DFT-HSE06 gives a defect pair of Al replacing Hf and W replacing Hf in monoclinic hafnium dioxide (charge -1, spin 1, about C1 symmetry, nucleus: W with 7 O at 2.04 to 2.20 Å, part of the defect and with the most spin) (remark: transition-metal guests' couplings missed their lab check; much of the isotropic part may be the PAW potential's error; the PAW potential made test molecules' isotropic parts too large; the orbital term is left out, and may be large; the isotropic part lacks core polarization; in a test radical the isotropic part was over 25% off the all-electron value) a ¹⁸³W isotropic hyperfine coupling constant of -181 MHz. DFT-r2SCAN predicts that diffusion of the interstitial B along the coincidence interface of tetragonal MoSi2(110) with Ti-terminated TiN(111) (matched at 4:9 surface cells, rotated by 0.1°, TiN strained by 0.9% and 0.6%) (remark: this method missed its lab check; an idealized interface) has an E_m along [1̄11] of 2.53 eV, a migration barrier in the plane, perpendicular to [1̄11] of 2.53 eV, an excess migration barrier over bulk for the easiest direction of 0.38 eV and a migration barrier in the easiest direction minus the bulk's, plus the segregation energy of -1.15 eV.